DFT results

crystal	symmetry	system	functional	average nearest-neighbor outward relaxation at the defect site [Å]	largest displacement magnitude among host-lattice atoms [Å]
Ga5PAs4	Cm	neutral P-on-As antisite (site 2 of 4), 30-atom cell	DFT-PBEsol	-0.066	0.068
HfTaC2	R-3m	neutral Hf vacancy, 28-atom cell	DFT-PBE	0.061	0.090
CaSnO3	R-3	neutral Sn-on-Ca antisite, 30-atom cell	DFT-PBEsol	0.079	0.091
trigonal WNbS3Te	#156	neutral W vacancy, calculated in a cell of 24 atoms	PBE+D3(BJ)	0.024	0.087
trigonal Ta2VC3	#164	neutral vanadium vacancy, calculated in a cell of 24 atoms	DFT-PBE	0.042	0.095
Janus PtSSe	#156	neutral Pt vacancy, calculated in a cell of 27 atoms	PBE+D3(BJ)	0.131	0.470
tetragonal Ba2NbSnO6	#123	neutral O vacancy (next to 2 Sn), calculated in a cell of 30 atoms	DFT-PBE	-0.146	0.146
MgBe3O4	Cm	neutral Be vacancy (site 1 of 3), 32-atom cell	DFT-PBE	0.278	0.348
trigonal In2GaNAs2	#156	neutral N on the As site (next to 4 In), calculated in a cell of 24 atoms	DFT-PBE	-0.327	0.343
wurtzite gallium(III) phosphide	-	neutral P vacancy, 36-atom simulation cell, -1.5% equibiaxial strain parallel to (0001)	DFT-PBE	-0.136	0.382
hexagonal ordered W0.5Mo0.5Te2	#187	neutral Te on the W site, calculated in a cell of 24 atoms	PBE+D3(BJ)	0.247	0.572
orthorhombic NbW2MoS8	#25	neutral Mo on the W site (site 2 of 2), calculated in a cell of 24 atoms	PBE+D3(BJ)	-0.001	0.006
GeBi4Te7	P-3m1	neutral Bi vacancy (site 1 of 2), 36-atom cell	rVV10	-0.060	0.234
tetragonal K3TaO8	#121	neutral O vacancy (5-fold site), calculated in a cell of 24 atoms	DFT-r2SCAN	-0.609	0.609
Nb2CN	P-3m1	neutral C vacancy, under +2% of biaxial strain in the (0001) plane, 36-atom cell	DFT-PBEsol	0.043	0.101
CuAl6	C2/m	neutral Cu vacancy, 35-atom cell	DFT-PBEsol	-0.012	0.057
rhombohedral In2GaAlO6	#146	neutral O vacancy (site 1 of 2), calculated in a cell of 40 atoms	DFT-PBEsol	-0.032	0.394
trigonal Zr3CN2	#164	neutral N on the C site, calculated in a cell of 36 atoms	DFT-PBEsol	0.008	0.021
Ir2Pb2O7 pyrochlore	-	neutral O vacancy (4-fold site), calculated in a cell of 44 atoms	DFT-PBEsol	-0.086	0.210
Cd5STe4	Cm	neutral Cd vacancy (site 4 of 5), 30-atom cell	DFT-r2SCAN	-0.257	0.263
tetragonal ordered W0.5Mo0.5O3	#99	neutral O vacancy (next to 1 W), calculated in a cell of 32 atoms	DFT-PBE	0.521	0.521
monoclinic HfZr2TiSi8	#8	neutral Zr vacancy (site 2 of 2), calculated in a cell of 36 atoms	DFT-r2SCAN	-0.136	0.215
CrTiZrN3	P3m1	neutral Ti-on-Zr antisite, 24-atom cell	DFT-PBE	-0.062	0.075
hexagonal GaAl2N3	#186	neutral N vacancy (next to 1 Al and 3 Ga), calculated in a cell of 48 atoms	DFT-PBE	-0.066	0.090
rhombohedral caesium oxide (Cs2O)	#166	neutral O vacancy, calculated in a cell of 36 atoms	DFT-PBE	0.265	0.304
tetragonal Co2NiSi6	#139	neutral Si on the Co site, calculated in a cell of 45 atoms	DFT-PBE	0.138	0.156
orthorhombic stannic oxide (SnO2)	#65	neutral Sn vacancy (site 2 of 2), 24-atom simulation cell, -2.4% equibiaxial strain parallel to (110)	DFT-PBE	0.023	0.068
monoclinic ordered Sn2.5Ge0.5C2	#8	neutral Sn vacancy (site 5 of 5), calculated in a cell of 30 atoms	r²SCAN+rVV10	0.269	0.343
indium(III) arsenide (InAs)	-	neutral As vacancy, calculated in a cell of 32 atoms	DFT-PBE	-0.232	0.232
monoclinic InAlBN3	#8	neutral In on the Al site (site 1 of 2), calculated in a cell of 36 atoms	DFT-PBEsol	0.202	0.300
tetragonal MgLa6Al	#123	neutral Mg vacancy, calculated in a cell of 32 atoms	DFT-PBEsol	-0.021	0.096
tetragonal tungsten(VI) oxide (WO3)	#123	neutral O vacancy (site 2 of 2), 32-atom simulation cell, -1% equibiaxial strain parallel to (001)	DFT-PBEsol	0.135	0.207